Computed values

crystal  system  functional  remark  result
reaction Mo(N(CH3)2)2* + O* → Mo(CH3NCH2)(N(CH3)2)* + OH* on Mo(111)  -  harmonic transition-state theory on rev-vdW-DF2  this method missed its lab check on barriers  log10 of the forward rate constant in s⁻¹ (200 °C, per site at unit coverages) 4.7; log10 of the forward rate constant in s⁻¹ (300 °C, per site at unit coverages) 6.1; log10 of the forward rate constant in s⁻¹ (400 °C, per site at unit coverages) 7.1; log10 of the backward rate constant in s⁻¹ (300 °C, per site at unit coverages) 9.3
reaction H2O* + O* → 2 OH* on Ru(0001) precovered with 11.8 O per nm²  1.02 nm² surface supercell  harmonic transition-state theory on RPBE//rev-vdW-DF2  the layer rearranges into a higher form than its reference, and a lower one may exist  log10 of the forward rate constant in s⁻¹ (200 °C, per site at unit coverages) 0.7; log10 of the forward rate constant in s⁻¹ (300 °C, per site at unit coverages) 2.8; log10 of the forward rate constant in s⁻¹ (400 °C, per site at unit coverages) 4.2